Computed values

Crystal & Space group & System & lab value & Functional & Remark & Result \\
\hline
SbCoO$_3$ & #146 & - & - & DFT-PBE & doubtful & lattice constant c 14.50 Å \\
ordered NiAs$_{0.5}$Sb$_{0.5}$ & #187 & under uniaxial strain of -1.5% in the [11-20] direction & - & DFT-PBEsol & - & lattice constant c 5.044 Å; density 8.508 g/cm³; mean distance to the nearest neighbour 2.453 Å; shortest distance from As to its first shell of neighbours 2.471 Å; longest distance from As to its first shell of neighbours 2.482 Å; mean transverse strain 0.547 % \\
HfNbO4 & P-4m2 & -0.75% uniaxial strain along [100] & - & DFT-PBEsol & - & lattice constant c 5.042 Å; density 8.833 g/cm³; mean distance to the nearest neighbour 2.045 Å; shortest distance from Hf to its first shell of neighbours 2.053 Å; longest distance from Hf to its first shell of neighbours 2.061 Å; mean transverse strain 0.243 % \\
rutile-type FeF$_2$ & - & under uniaxial strain of +1% in the [100] direction & unstrained FeF2 (rutile, P42/mnm): a = 4.697, c = 3.309 Å, density 4.28 g/cm³ & DFT-PBE & - & lattice constant c 3.341 Å; density 4.161 g/cm³; mean distance to the nearest neighbour 1.999 Å; shortest distance from F to its first shell of neighbours 1.999 Å; longest distance from F to its first shell of neighbours 2.148 Å; mean transverse strain -0.405 % \\
Li$_2$Au$_3$Cl$_6$ & #12 & - & - & DFT-PBE & doubtful & lattice constant c 10.05 Å; mean distance to the nearest neighbour 2.386 Å; shortest distance from Au to its first shell of neighbours 2.355 Å; longest distance from Au to its first shell of neighbours 2.480 Å \\
GaScAl$_2$O$_6$ & #146 & (11-20) in-plane biaxial strain of -1.6% & - & DFT-PBE & - & lattice constant c 13.29 Å; density 4.543 g/cm³; mean distance to the nearest neighbour 1.913 Å; shortest distance from O to its first shell of neighbours 1.871 Å; longest distance from O to its first shell of neighbours 2.206 Å; strain normal to the (11-20) plane 1.222 % \\
YSc$_2$N$_3$ & #164 & (10-10) in-plane biaxial strain of -2% & - & DFT-PBEsol & - & lattice constant c 7.815 Å; density 5.159 g/cm³; mean distance to the nearest neighbour 2.252 Å; shortest distance from Y to its first shell of neighbours 2.337 Å; longest distance from Y to its first shell of neighbours 2.357 Å; strain normal to the (10-10) plane 1.060 % \\
AlBN$_2$ & #187 & under 1.5 GPa & - & PBE+D3(BJ) & doubtful & lattice constant c 6.527 Å \\